DFT results

orthorhombic TaW2B in Cmcm was studied in r2SCAN meta-GGA, where its ΔH_f equals -0.32 eV/atom. Within HSE06 hybrid DFT, behierite (TaBO4) is found to have a ΔH_f of -2.80 eV/atom. Within r2SCAN meta-GGA, cubic perovskite SrTaO3 in Pm-3m is found to have a ΔH_f of -3.12 eV/atom. monoclinic MgTe3 in P2_1/m was studied in HSEsol, where its ΔH_f equals -0.41 eV/atom. Within r2SCAN meta-GGA, hexagonal CrRu5B12 in P-62m is found to have a ΔH_f of -0.33 eV/atom. hexagonal Na3BO3 in P6_3/m was studied in r2SCAN meta-GGA, where its ΔH_f equals -2.11 eV/atom. Within r2SCAN+U, Ni4VO4(PO4)F2 in P21 is found to have a ΔH_f of -1.99 eV/atom. Within r2SCAN meta-GGA, monoclinic ScVCoB6 in P2/m is found to have a ΔH_f of -0.69 eV/atom. tetragonal Li4Bi3 in P4/mmm was studied in vdW-DF3-opt2, where its ΔH_f equals -0.42 eV/atom. Within r2SCAN meta-GGA, CoNi in Pm-3m is found to have a ΔH_f of 0.13 eV/atom. hexagonal CuTaSe2 in P6_3mc was studied in r2SCANh, where its ΔH_f equals -0.66 eV/atom. rhombohedral ScAl(BO3)2 in R-3 (spin polarization neglected) was studied in r2SCAN+U, where its ΔH_f equals -3.21 eV/atom.